Task: estimate the HSE06 ΔSCF result for a Si atom (bonded to 4 O at 1.60 to 1.63 Å; 1.1 Å into the amorphous SiO2 from the interface) in a stack of SiO2/Si(001) (model 3) (remark: atoms' shifts narrowly missed their lab check; one small model of the interface; the frozen core made Si's shifts 12% too large in test molecules; includes this model's interface dipole).
Answer: Si 2p chemical shift from the average binding energy in the bulk-like region of the elemental Si 3.57 eV